Computed values

[r2SCAN meta-GGA] ZrAl₂Si in I4̄m2 (remark: the crystal is unstable): energy liberated by reaction with solid Al = 0.25 eV per Al atom
[r2SCAN meta-GGA] Y₂Cu₃Ga in Fmmm (remark: the crystal is unstable): energy liberated by reaction with solid Al = 1.11 eV per Al atom
[r2SCAN meta-GGA] Ta₃AlC₂ MAX phase: energy liberated by reaction with solid Al = 0.16 eV per Al atom, first-step aluminum uptake by weight of starting material = 3.6 %
[r2SCAN meta-GGA] MgZr₃N in Pm3̄m, species: Al, start: crystal (remark: the crystal is unstable): energy liberated by reaction with solid Al = 1.46 eV per Al atom
[r2SCAN meta-GGA] Ti₁₄Sn₂O₃ in C2/m (remark: the crystal is unstable): energy liberated by reaction with solid Al = 1.13 eV per Al atom
[DFT (PBEsol)] beta-ZrSi in Cmcm, species: Al, start: crystal: energy liberated by reaction with solid Al = 0.06 eV per Al atom, first-step aluminum uptake by weight of starting material = 33.9 %
[r2SCAN meta-GGA] HfSi in I41/amd: energy liberated by reaction with solid Al = 0.02 eV per Al atom, first-step aluminum uptake by weight of starting material = 39.2 %
[r2SCAN meta-GGA] ZrGe₃ in Cmcm (remark: the crystal is unstable): energy liberated by reaction with solid Al = 1.73 eV per Al atom